LiRu3O8 [P21/c, monoclinic] by DFT-r2SCAN -> electrons per atom (filled shells, Ru 4d) 5.6, band centre from the valence band top (filled shells, Ru 4d) -4.41 eV, electrons per atom (filled shells, O 2p) 4.8, band centre from the valence band top (filled shells, O 2p) -3.90 eV
AcHgIO6 [P312, trigonal] by DFT-r2SCAN -> electrons per atom (filled shells, I 5p) 1.4, band centre from the valence band top (filled shells, I 5p) -6.26 eV, electrons per atom (filled shells, O 2p) 4.9, band centre from the valence band top (filled shells, O 2p) -2.54 eV